compound & system & theory & remark & result \\
\hline
polar orthorhombic (Pca21) Hf$_{0.5}$Zr$_{0.5}$O$_{2}$ with Ba on 3.12% of the cation sites and compensating vacancies on 1.56% of the O sites & (001) film, +2% biaxial strain, one Zr$_{16}$Hf$_{15}$BaO$_{63}$ SQS, lowest-barrier unconstrained switching path found, 32 f.u. & r2SCAN+rVV10 & not checked against measurements; the path passes a structure below both polar states; its saddle is one of uniform reversal & switching barrier 21.1 meV per formula unit \\
polar orthorhombic (Pca21) Hf$_{0.5}$Zr$_{0.5}$O$_{2}$ with Sr on 3.12% of the cation sites and compensating vacancies on 1.56% of the O sites & (001) film, +3% biaxial strain, one Zr$_{16}$Hf$_{15}$SrO$_{63}$ SQS, lowest-barrier unconstrained switching path found, 32 f.u. & GGA-PBEsol & not checked against measurements; the path passes a structure below both polar states; its saddle is one of uniform reversal & switching barrier 7.3 meV per formula unit \\
wurtzite AlN alloyed with Ca and Zr at 8.33% and 8.33% of the cation sites, respectively & (0001) film, +3% biaxial strain, one Al$_{40}$Ca$_{4}$Zr$_{4}$N$_{48}$ SQS, lowest-barrier unconstrained switching path found, 48 f.u. & HSE06 on r2SCAN+rVV10 geometries & not checked against measurements & switching barrier 56.5 meV per formula unit \\
polar orthorhombic (Pca21) Hf0.5Zr0.5O2 with Sc on 3.12% of the cation sites and H on 1.56% of the anion sites & stress-free, one quasi-random Zr16Hf15ScO63H cell, uniform polarization reversal with oxygen crossing the cation planes, through Pbcm & HSE06 on r2SCAN+rVV10 geometries & not checked against measurements & switching barrier 175.5 meV per formula unit \\
wurtzite GaN alloyed with Zn and Hf at 8.33% and 8.33% of the cation sites, respectively & (0001) film, +2% biaxial strain, one Ga$_{40}$Zn$_{4}$Hf$_{4}$N$_{48}$ SQS, lowest-barrier unconstrained switching path found, 48 f.u. & HSE06 on r2SCAN+rVV10 geometries & not checked against measurements; a harder search found a lower structure & switching barrier 93.0 meV per formula unit \\
wurtzite AlN alloyed with Be and Ge at 16.7% and 16.7% of the cation sites, respectively & cell relaxed to zero stress, single Al$_{32}$Be$_{8}$Ge$_{8}$N$_{48}$ SQS, all units switched together via the layered hexagonal phase & GGA-PBEsol & not checked against measurements & switching barrier 291.0 meV per formula unit; energy of the reversed state relative to the start, with the dopants left in place -0.1 meV per formula unit; spontaneous polarization (half the charge switched along c) 139.6 μC/cm² \\
wurtzite AlN alloyed with Ca and Ti at 16.7% and 16.7% of the cation sites, respectively & (0001) layer under equibiaxial strain of -1%, one Al$_{32}$Ca$_{8}$Ti$_{8}$N$_{48}$ special quasi-random cell, domain-wall-free polarity inversion through the h-BN-like layered structure & LDA & not checked against measurements & switching barrier 355.6 meV per formula unit; energy of the reversed state relative to the start, with the dopants left in place -5.8 meV per formula unit; spontaneous polarization (half the charge switched along c) 124.7 μC/cm² \\
wurtzite GaN alloyed with Zn and Zr at 16.7% and 16.7% of the cation sites, respectively & (0001) layer under equibiaxial strain of +2%, one Ga$_{32}$Zn$_{8}$Zr$_{8}$N$_{48}$ special quasi-random cell, domain-wall-free polarity inversion through the h-BN-like layered structure & LDA & not checked against measurements & switching barrier 271.8 meV per formula unit; energy of the reversed state relative to the start, with the dopants left in place -3.7 meV per formula unit; spontaneous polarization (half the charge switched along c) 112.9 μC/cm² \\
polar orthorhombic HfO$_{2}$ (space group Pca2_1) with 3.12% of the cations replaced by Ca and 6.25% by Ta & stress-free, single Hf$_{29}$Ta$_{2}$CaO$_{64}$ special quasirandom structure, collective polarization reversal through the Pbcm intermediate with oxygen crossing the cation planes & r²SCAN & not checked against measurements & switching barrier 176.3 meV per formula unit; energy of the reversed state relative to the start, with the dopants left in place -0.2 meV per formula unit; spontaneous polarization (half the charge switched along c) 69.3 μC/cm² \\
polar orthorhombic (Pca21) HfO$_{2}$ with Sr on 6.25% of the cation sites and compensating vacancies on 3.12% of the O sites & (111) layer under equibiaxial strain of 0%, one Hf$_{30}$Sr$_{2}$O$_{62}$ special quasi-random cell, domain-wall-free switching with interchange of spacer and polar sublayers & HSE06 on r2SCAN+rVV10 geometries & not checked against measurements & switching barrier 63.3 meV per formula unit \\
polar orthorhombic ZrO$_{2}$ (space group Pca2_1) with 3.12% of the cations replaced by Zn and 3.12% by W & zero stress, single Zr$_{30}$ZnWO$_{64}$ SQS, lowest-energy unconstrained switching path found, 32 f.u. reversed & HSE06 on r2SCAN+rVV10 geometries & not checked against measurements & switching barrier 14.3 meV per formula unit \\
polar orthorhombic (Pca21) Hf$_{0.25}$Zr$_{0.75}$O$_{2}$ with Y on 6.25% of the cation sites and compensating vacancies on 1.56% of the O sites & unstressed, a single quasi-random Zr$_{23}$Hf$_{7}$Y$_{2}$O$_{63}$ supercell, uniform P reversal in which polar and spacer layers trade places & GGA-PBEsol & not checked against measurements & switching barrier 37.1 meV per formula unit; energy of the reversed state relative to the start, with the dopants left in place 15.8 meV per formula unit; spontaneous polarization (half the charge switched along c) 48.7 μC/cm² \\
wurtzite Al$_{0.67}$Sc$_{0.33}$N co-doped with Si on 4.17% of cation sites and C on 4.17% of anion sites & cell relaxed to zero stress, single Al$_{30}$Sc$_{16}$Si$_{2}$C$_{2}$N$_{46}$ SQS, all units switched together via the layered hexagonal phase & r2SCAN+rVV10 & not checked against measurements & switching barrier 112.6 meV per formula unit; energy of the reversed state relative to the start, with the dopants left in place 17.2 meV per formula unit; spontaneous polarization (half the charge switched along c) 108.9 μC/cm² \\
wurtzite Al$_{0.75}$Sc$_{0.25}$N co-doped with Hf on 4.17% of cation sites and C on 4.17% of anion sites & zero stress, single Al$_{34}$Sc$_{12}$Hf$_{2}$C$_{2}$N$_{46}$ SQS, lowest-energy unconstrained switching path found, 48 f.u. reversed & LDA & not checked against measurements & switching barrier 59.0 meV per formula unit \\
wurtzite AlN alloyed with Mg and Zr at 16.7% and 16.7% of the cation sites, respectively & (0001) film, +1% biaxial strain, one Al$_{32}$Mg$_{8}$Zr$_{8}$N$_{48}$ SQS, lowest-barrier unconstrained switching path found, 48 f.u. & HSE06 on r2SCAN+rVV10 geometries & not checked against measurements & switching barrier 54.3 meV per formula unit \\
oxygen-deficient ferroelectric o-phase ZrO$_{2}$ (Pca2_1), uncompensated, O-site vacancy fraction 3.12% & (001) film strained -2% biaxially, Zr$_{32}$O$_{62}$ model cell, polarization reversed uniformly by way of the tetragonal structure & r2SCAN+rVV10 & not checked against measurements & switching barrier 44.1 meV per formula unit; energy of the reversed state relative to the start, with the dopants left in place 0.1 meV per formula unit; spontaneous polarization (half the charge switched along c) 61.8 μC/cm² \\
wurtzite GaN alloyed with Ca and Hf at 16.7% and 16.7% of the cation sites, respectively & (0001) layer under equibiaxial strain of -2%, one Ga$_{32}$Ca$_{8}$Hf$_{8}$N$_{48}$ special quasi-random cell, domain-wall-free polarity inversion through the h-BN-like layered structure & LDA & not checked against measurements & switching barrier 412.7 meV per formula unit; energy of the reversed state relative to the start, with the dopants left in place -2.3 meV per formula unit; spontaneous polarization (half the charge switched along c) 126.7 μC/cm² \\
Lu-doped wurtzite GaN with Lu on 33.3% of cation sites & (0001) layer under equibiaxial strain of -2%, one Ga$_{32}$Lu$_{16}$N$_{48}$ special quasi-random cell, domain-wall-free polarity inversion through the h-BN-like layered structure & r2SCAN+rVV10 & not checked against measurements & switching barrier 446.8 meV per formula unit; energy of the reversed state relative to the start, with the dopants left in place 2.1 meV per formula unit; spontaneous polarization (half the charge switched along c) 121.5 μC/cm² \\
polar orthorhombic (Pca21) Hf0.5Zr0.5O2 with Sc on 6.25% of the cation sites and H on 3.12% of the anion sites & stress-free, one quasi-random Hf15Zr15Sc2O62H2 cell, uniform polarization reversal with oxygen crossing the cation planes, through Pbcm & HSE06 on r2SCAN+rVV10 geometries & not checked against measurements & switching barrier 170.4 meV per formula unit \\
Ca-doped wurtzite ZnO with Ca on 25% of cation sites & (0001) film, -2% biaxial strain, one Zn$_{36}$Ca$_{12}$O$_{48}$ SQS, lowest-barrier unconstrained switching path found, 48 f.u. & r²SCAN & not checked against measurements & switching barrier 44.8 meV per formula unit \\
polar orthorhombic (Pca21) ZrO2 with In on 6.25% of the cation sites and compensating vacancies on 1.56% of the O sites & (001) film at -2% biaxial strain, one quasi-random Zr30In2O63 cell, lowest unconstrained path found for polarization reversal in 32 formula units & r²SCAN & not checked against measurements & switching barrier 29.1 meV per formula unit \\
polar orthorhombic (Pca21) HfO$_{2}$ with La on 6.25% of the cation sites and compensating vacancies on 1.56% of the O sites & (111) film, +1% biaxial strain, one Hf$_{30}$La$_{2}$O$_{63}$ SQS, lowest-barrier unconstrained switching path found, 32 f.u. & GGA-PBEsol & not checked against measurements & switching barrier 50.1 meV per formula unit \\
polar orthorhombic (Pca21) ZrO$_{2}$ with Ga on 6.25% of the cation sites and compensating vacancies on 1.56% of the O sites & (001) film, -2% biaxial strain, one Zr$_{30}$Ga$_{2}$O$_{63}$ SQS, lowest-barrier unconstrained switching path found, 32 f.u. & LDA & not checked against measurements; its saddle is one of uniform reversal & switching barrier 32.6 meV per formula unit \\
HfO$_{2}$ (polar orthorhombic, Pca2_1) with Mg on 3.12% of cation sites and O-site vacancies of which 1.56% of O sites are compensating and 1.56% uncompensated & σ = 0, Hf$_{31}$MgO$_{62}$ SQS (one configuration), homogeneous P reversal through P4_2/nmc & r2SCAN+rVV10 & not checked against measurements & switching barrier 74.0 meV per formula unit; energy of the reversed state relative to the start, with the dopants left in place 19.1 meV per formula unit; spontaneous polarization (half the charge switched along c) 50.2 μC/cm² \\
polar orthorhombic HfO$_{2}$ (space group Pca2_1) with 6.25% of the cations replaced by Sr and 12.5% by Ta & unstressed, a single quasi-random Hf$_{26}$Ta$_{4}$Sr$_{2}$O$_{64}$ supercell, uniform P reversal in which polar and spacer layers trade places & GGA-PBEsol & not checked against measurements & switching barrier 51.6 meV per formula unit; energy of the reversed state relative to the start, with the dopants left in place 4.2 meV per formula unit; spontaneous polarization (half the charge switched along c) 50.9 μC/cm² \\
wurtzite AlN alloyed with Zn and Ti at 8.33% and 8.33% of the cation sites, respectively & (0001) film, -3% biaxial strain, one Al$_{40}$Zn$_{4}$Ti$_{4}$N$_{48}$ SQS, lowest-barrier unconstrained switching path found, 48 f.u. & r2SCAN+rVV10 & not checked against measurements; may be too low & switching barrier 90.7 meV per formula unit \\
polar orthorhombic (Pca21) Hf0.5Zr0.5O2 with Ca on 6.25% of the cation sites and compensating vacancies on 3.12% of the O sites & (111) film at +2% biaxial strain, one quasi-random Hf15Zr15Ca2O62 cell, lowest unconstrained path found for polarization reversal in 32 formula units & LDA & not checked against measurements & switching barrier 26.5 meV per formula unit \\
HfO$_{2}$:(Y,H) in the polar Pca2₁ phase, 6.25% cation-site Y and 3.12% anion-site H & stress-free, single Hf$_{30}$Y$_{2}$O$_{62}$H$_{2}$ special quasirandom structure, collective polarization reversal through the Pbcm intermediate with oxygen crossing the cation planes & r²SCAN & not checked against measurements & switching barrier 171.3 meV per formula unit; energy of the reversed state relative to the start, with the dopants left in place -0.1 meV per formula unit; spontaneous polarization (half the charge switched along c) 68.0 μC/cm² \\
polar orthorhombic HfO$_{2}$ (space group Pca2_1) with 3.12% of the cations replaced by Al and 3.12% by P & stress-free, single Hf$_{30}$AlPO$_{64}$ special quasirandom structure, collective polarization reversal through the Pbcm intermediate with oxygen crossing the cation planes & r²SCAN & not checked against measurements; a more distorted form of the stress-free polar phase is lower & switching barrier 177.1 meV per formula unit; energy of the reversed state relative to the start, with the dopants left in place -2.6 meV per formula unit; spontaneous polarization (half the charge switched along c) 79.1 μC/cm² \\
polar orthorhombic (Pca21) Hf$_{0.5}$Zr$_{0.5}$O$_{2}$ with Lu on 6.25% of the cation sites and compensating vacancies on 1.56% of the O sites & (001) film, -2% biaxial strain, Hf$_{15}$Zr$_{15}$Lu$_{2}$O$_{63}$ SQS cell, homogeneous polarization switching via the tetragonal phase & LDA & not checked against measurements & switching barrier 36.7 meV per formula unit; energy of the reversed state relative to the start, with the dopants left in place 11.0 meV per formula unit; spontaneous polarization (half the charge switched along c) 56.4 μC/cm² \\
polar orthorhombic ZrO$_{2}$ (space group Pca2_1) with 12.5% of the cations replaced by Sc and 6.25% by Mo & σ = 0, Zr$_{26}$Sc$_{4}$Mo$_{2}$O$_{64}$ SQS (one configuration), homogeneous P reversal through P4_2/nmc & HSE06 on r2SCAN+rVV10 geometries & not checked against measurements & switching barrier 14.0 meV per formula unit \\
wurtzite AlN alloyed with Ga and Gd at 4.17% and 4.17% of the cation sites, respectively & zero stress, single Al$_{44}$Ga$_{2}$Gd$_{2}$N$_{48}$ SQS, lowest-energy unconstrained switching path found, 48 f.u. reversed & r2SCAN+rVV10 & not checked against measurements & switching barrier 87.2 meV per formula unit \\